Calculated properties

r2SCAN+rVV10 run on cubic rocksalt (B1) AlN with lithium and vanadium substituting 8.33% and 8.33% of the cations, respectively, stress-free, one quasi-random Al40Li4V4N48 cell finished: volume per cation site = 16.63 Å³
r²SCAN run on wurtzite AlN, W-for-Al substitution (WAl), net spin 3 μB at charge 0 and 4 μB at charge -1 (remark: the spin is unsure) finished: mass-weighted displacement ΔQ between the charge states (0/-1) = 3.09 amu^½ Å, largest displacement of an atom between the charge states (0/-1) = 0.20 Å
r2SCAN+rVV10//rev-vdW-DF2 run on the reaction CO* → C* + O* on Al-terminated RuAl(100) precovered with 11.2 CO per nm², 1.07 nm² cell (remark: the same calculation in rev-vdW-DF2 missed its lab check on clean surfaces' barriers; the surface itself rearranges; it binds differently on the clean surface) finished: energy of the transition state less that on the clean surface, both relative to the gas = 1.81 eV
detailed balance with unit sticking on r2SCAN+rVV10//rev-vdW-DF2 run on Al(N(CH3)2)2(hfac) adsorbed on Al/Cu-terminated η2-CuAl(001) (axes b < c < a), hfac: hexafluoroacetylacetonate (remark: the same calculation in rev-vdW-DF2 missed its lab check on binding energies) finished: log10 of the desorption rate constant in s⁻¹ (200 °C) = -22.1, log10 of the desorption rate constant in s⁻¹ (300 °C) = -14.5, log10 of the desorption rate constant in s⁻¹ (400 °C) = -9.2
HSE06 run on quartz (SiO2) (P3221, #154), N-Hf pair (NO–HfSi), charge +2, spin 1/2, about C1 symmetry, nucleus: Si with 3 O at 1.58 to 1.70 Å and 1 N at 1.80 Å, 1.8 Å from the atom with the most spin finished: net spin on the atom (in its Voronoi cell) = 0.011 electrons, net s spin on the atom (in its PAW sphere) = -0.002 electrons, net p spin on the atom (in its PAW sphere) = -0.003 electrons, net d spin on the atom (in its PAW sphere) = 0.005 electrons
HSE06 ΔSCF on r2SCAN+rVV10 geometries run on hydroxylated m-HfO2(-111) surface with terminal OH, bridging OH and H2O coverages of 2.3, 2.3 and 2.3 nm⁻², surface Hf atom (bonded to 6 O, and to N of the adsorbate; 2.0 Å below the adsorbate-free surface's top heavy atom) beside intact adsorbed aniline, coverage 0.76 per nm² (remark: its lab check passed, but had no case like this; less sure for a transition metal in a compound) finished: core-level Hf 4f7/2 binding-energy shift (relative to the substrate's own line) = 0.20 eV
HSE06 (relaxed in HSE06) run on one H₂O added to a-In-Ga-O (In:Ga = 3:1), either as a molecule or as 2 OH (remark: a learned potential made the glass; not checked against measurements, and a related check on crystals missed) finished: standard deviation over sites beside voids of the energy as two hydroxyls less that as the whole molecule = 0.40 eV
r2SCAN+rVV10 run on perovskite SrZrO3 with 2 Sc for Zr and 1 O vacancy in 8 formula units, lowest arrangement found, stress-free, space group Pm (remark: not checked against measurements) finished: effective coordination number of Zr = 6, largest displacement of Zr from its ideal site = 0.04 Å, mean bond length of Sc = 2.035 Å, shortest bond of Sc = 1.932 Å, effective coordination number of Sc = 4.9, largest displacement of Sc from its ideal site = 0.16 Å